Simulation summary

Q: What does HISS give for O-deficient site (V_O) with 2 H added, close to the a-SiO2/a-InGaZnO4 interface (5.6 Å from interface 2 on the amorphous SiO2 side) (remark: one site in one model; a metastable level in HSE06; the same calculation in HSE06 missed its lab check)?
A: The (+2/0) charge transition level above the VBM of amorphous InGaZnO4 is 2.18 eV.

Q: What does r2SCAN give for oxygen interstitial close to the amorphous HfO2/amorphous InGaZnO4 interface (0.7 Å inside amorphous InGaZnO4 from interface 2, 1×Hf + 1×In + 1×O bonding in charge state +1, 2×Hf + 1×In in charge state -2) (remark: one site in one model; a metastable level in HSE06; the glass itself may hold the carrier; the defect moves or rebonds away from this site; the same calculation in HSE06 missed its lab check)?
A: The (-1/-2) charge transition level above the VBM of amorphous InGaZnO4 is 1.45 eV.

Task: estimate the r2SCAN result for Zn_Al point defect close to the interface of amorphous Al2O3 on amorphous InGaZnO4 (0.0 Å from interface 1 in a-InGaZnO4, coordinated by 5 O) (remark: one site in one model; a metastable level in HSE06; the glass itself may hold the carrier; the same calculation in HSE06 missed its lab check).
Answer: (0/-1) charge transition level above the VBM of amorphous InGaZnO4 0.62 eV